DFT results

[PBEsol] AlB2-type ScB2, uniaxial ε_[1-100] = -1.5%, ε_⊥ = 0: mean distance to the closest neighbouring atom = 2.014 Å, minimum distance from B to its nearest neighbors = 1.778 Å, distance from boron to the furthest atom in its first coordination sphere = 1.797 Å
[vdW-DF-C09] tetragonal CrB [I41/amd], +2.25% shear strain between [110] and [001]: electronic density of states near the Fermi level (within about 0.2 eV) = 0.528 states/eV per atom
[PET-MAD-S 1.6 (machine-learned potential)] monoclinic CoPd3GeSi3 [#6], (001) plane strained biaxially by -1%: volume = 14.1 A^3/atom
[PET-OMat-S (machine-learned potential)] tetragonal strontium lithium silicide (SrLi2Si2) [#139]: bulk modulus K = 34 GPa
[MACE-MPA-0 (machine-learned potential)] tetragonal Pr2MnN2Cl2 [#139]: formation energy = -1.51 eV/atom
[PBE] monoclinic cobalt palladium silicide (CoPdSi2) [#4], (001) plane strained biaxially by +0.5%: volume = 12.6 A^3/atom
[vdW-DF2] rhombohedral ruthenium tantalum oxide (RuTa3O8) [#148]: formation energy = -2.58 eV/atom
[PBE+D3(BJ)] orthorhombic ordered Sn0.5Si0.5O2 [#47], under 20 GPa pressure: electron effective mass = 0.29 m0
[rVV10] Ti3NbO8 [P2/m], -3% biaxial strain in the (100) plane: strain-induced change in total energy = 15.78 meV atom⁻¹, mean in-plane stress σ_∥ (positive = tensile) = -8.143 GPa
[MACE-MPA-0+D3(BJ) (machine-learned potential)] alpha-cristobalite SiO2, [110]–[001] shear strain: +1.5%: lowest optical-branch frequency at the BZ center (negative for an imaginary mode) = 58.76 cm⁻¹
[PBE] tetragonal lithium copper indium selenide (LiCuIn2Se4) [#82], (001) plane strained biaxially by -3.6%: lowest optical-branch frequency at the BZ center (negative for an imaginary mode) = 55.76 cm⁻¹
[PBE+D3(BJ)] trigonal hafnium tin platinum selenide (HfSnPtSe6) [#156]: formation energy = -0.68 eV/atom